Q: What does DFT-PBEsol give for HfSiO4 (space group I-4m2) (remark: doubtful)?
A: The hole eff. mass (directional harmonic avg.) is 5.282 mₑ.

Task: estimate the DFT-PBEsol result for BaCa3Zr4O12 (space group P-42m).
Answer: hole eff. mass (directional harmonic avg.) 0.998 mₑ

Q: What does DFT (LDA) give for Bi4Tl2RbCsO8 (space group C2) (remark: doubtful: it relaxed to a cell whose proportions differ from the given one's by over 8%)?
A: The hole eff. mass (directional harmonic avg.) is 1.183 mₑ and the mixing enthalpy with respect to C2 RbTlBi2O4 and C2 CsTlBi2O4 is 1.936 meV per atom.

Q: What does DFT (LDA) give for NaLiTaNbO6 (space group C2)?
A: The hole eff. mass (directional harmonic avg.) is 1.832 mₑ.

Q: What does DFT-PBE give for Al4GaP3As2 (space group Imm2)?
A: The hole eff. mass (directional harmonic avg.) is 0.398 mₑ, the Voigt–Reuss–Hill shear modulus is 44.56 GPa, the VRH-averaged elastic modulus E is 111.6 GPa, the Poisson's ratio from the Hill-averaged bulk and shear moduli is 0.252 and the Vickers hardness predicted by an empirical model is 6.728 GPa.

Q: What does r2SCAN+rVV10 give for a 2D form of BN (space group P-6m2) (2 layers)?
A: The hole eff. mass (directional harmonic avg.) is 1.443 mₑ.

Task: estimate the DFT-r2SCAN result for ZnMg3S3Se (space group Pmm2) (remark: doubtful).
Answer: hole eff. mass (directional harmonic avg.) 0.670 mₑ

Q: What does DFT-PBEsol give for GaAl2In2As4Sb (space group Cm)?
A: The hole eff. mass (directional harmonic avg.) is 0.077 mₑ and the mixing enthalpy with respect to Cm In2Ga3As4Sb and Cm In2Al3As4Sb is 8.282 meV per atom.

Q: What does GLLB-SC give for a sheet of Hf2SSe3 (space group Pm) (1 layer)?
A: The hole eff. mass (directional harmonic avg.) is 0.230 mₑ.

Task: estimate the DFT (LDA) result for Pb4S2TeSe (space group Fmm2).
Answer: hole eff. mass (directional harmonic avg.) 0.134 mₑ

Task: estimate the DFT-PBEsol result for ZrHfSr2O6 (space group C2/m) (remark: doubtful).
Answer: hole eff. mass (directional harmonic avg.) 2.232 mₑ

Q: What does BLYP give for WZrN2O2 (space group C2/m) (remark: doubtful)?
A: The hole eff. mass (directional harmonic avg.) is 2.201 mₑ.

Q: What does PBE+D3(BJ) give for a sheet of InSe (space group R3m) (1 layer)?
A: The hole eff. mass (directional harmonic avg.) is 3.778 mₑ.

Task: estimate the DFT-r2SCAN result for YF3 (space group Pm-3m) (remark: doubtful).
Answer: hole eff. mass (directional harmonic avg.) 4.485 mₑ

Task: estimate the PBE+D3(BJ) result for a 2D form of Hf3S4Se2 (space group Cm) (2 layers).
Answer: hole eff. mass (directional harmonic avg.) 0.215 mₑ

Q: What does DFT-PBE give for Ga4InAl3O12 (space group P-3m1) (remark: doubtful)?
A: The hole eff. mass (directional harmonic avg.) is 0.969 mₑ.

Q: What does DFT (LDA) give for a 2D form of MoSeTe?
A: The hole eff. mass (directional harmonic avg.) is 0.856 mₑ.

Task: estimate the DFT-PBE result for SnGe2Si9 (space group Cm).
Answer: hole eff. mass (directional harmonic avg.) 0.195 mₑ

Q: What does DFT-PBEsol give for SnHfZrPb3O9 (space group Pm)?
A: The hole eff. mass (directional harmonic avg.) is 0.762 mₑ and the mixing enthalpy with respect to Amm2 Pb3ZrSn2O9 and Amm2 Pb3ZrHf2O9 is -4.032 meV per atom.

Q: What does DFT (LDA) give for HfTiAs2Br2 (space group Pm)?
A: The hole eff. mass (directional harmonic avg.) is 1.475 mₑ.

Task: estimate the revPBE+D3(BJ) result for Mg2SiGeO6 (space group R3) (remark: doubtful: the cell isn't fully relaxed).
Answer: hole eff. mass (directional harmonic avg.) 2.364 mₑ

Q: What does DFT-PBE give for Ge5STe4 (space group Cm)?
A: The hole eff. mass (directional harmonic avg.) is 0.053 mₑ.

Q: What does DFT (LDA) give for CdMg3Zn2O6 (space group P1)?
A: The hole eff. mass (directional harmonic avg.) is 0.939 mₑ.

Task: estimate the PBE+D3(BJ) result for a 2D form of Sn2SSe3 (space group C2/m) (1 layer).
Answer: hole eff. mass (directional harmonic avg.) 0.352 mₑ

Q: What does vdW-DF give for ZnMg3Si2O8 (space group P-3m1)?
A: The hole eff. mass (directional harmonic avg.) is 3.485 mₑ.

Q: What does PBE+D3(BJ) give for Sn3Se2S4 (space group P-1)?
A: The hole eff. mass (directional harmonic avg.) is 0.664 mₑ.

Task: estimate the DFT (LDA) result for SnGeBi4Te8 (space group C2/m).
Answer: hole eff. mass (directional harmonic avg.) 0.213 mₑ

Q: What does DFT-PBE give for TaAsO5 (space group C2/c) (remark: doubtful)?
A: The hole eff. mass (directional harmonic avg.) is 2.801 mₑ.

Task: estimate the PBE+D3(BJ) result for MgCdZn3O5 (space group Cm).
Answer: hole eff. mass (directional harmonic avg.) 0.528 mₑ and mixing enthalpy with respect to Cm Mg2Zn3O5 and Cm Cd2Zn3O5 1.875 meV per atom

Task: estimate the GLLB-SC result for Cd2MgPAs (space group P3m1).
Answer: hole eff. mass (directional harmonic avg.) 0.485 mₑ

Task: estimate the LAK result for Pb2GeSi3C6 (space group P31m).
Answer: hole eff. mass (directional harmonic avg.) 0.430 mₑ

Task: estimate the DFT-PBE result for In2LiNaTe4 (space group I422).
Answer: hole eff. mass (directional harmonic avg.) 0.448 mₑ